Calculated properties

Crystal & Space group & Functional & Remark & Result & expt. \\
\hline
NaLiTlMgSbSe4 & P63mc & r²SCAN+rVV10 & - & ΔE_f -0.94 eV per atom & - \\
orthorhombic Ga₈Al₇PbAs₁₆ & Fmm2, #42 & DFT-r2SCAN & - & G 40 GPa; E-modulus 101 GPa & - \\
rhombohedral Ti₃Tl₂B₄(0001) surface & R3̄m, #166 & DFT-r2SCAN & - & E_surf 0.11 J/m^2 & - \\
NiAs-type MgSe & - & an optimally tuned hybrid with spin-orbit coupling & - & theoretical E_g 3.88 eV & MgSe (zinc blende, F-43m): band gap = 4.05 eV (300 K) \\
cubic CoNi₃Ga₄ & Im3̄m, #229 & DFT-r2SCAN & - & magnetization M 0.22 μB/atom & - \\
rhombohedral Ti₅Mo₂Zn₂C₆ & R3̄m, #166 & DFT-r2SCAN & - & ΔE_f -0.70 eV per atom & - \\
BiAl(AsO3)(BO3) & P21 & DFT-r2SCAN & - & volumetric mass density 4.87 g cm⁻³; decomposition energy ΔE_d (compound minus competing phases) 44 meV per atom; cohesive energy per atom 5.31 eV per atom & - \\
monoclinic FeGa₃O₆ & P2₁/m, #11 & r²SCAN+U & - & G 71 GPa; E-modulus 187 GPa & - \\
tetragonal TiSn₂O₄ & P4₂/mbc, #135 & r²SCAN+U & - & cell volume per atom 15.4 A^3/atom & - \\
monoclinic LiTlBa₂Mg₄W₂O₈(PO₄)₄ & C2, #5 & r²SCAN+rVV10 & - & cell volume per atom 12.2 A^3/atom & - \\
tetragonal Li₇BiTe₂ & I4/mmm, #139 & r²SCANh & - & cell volume per atom 21.2 A^3/atom & - \\
triclinic Ag₁₅Ta₁₄O₄₂(110) surface & P1̄, #2 & DFT-r2SCAN & perhaps lowered by a distortion & E_surf 0.80 J/m^2 & - \\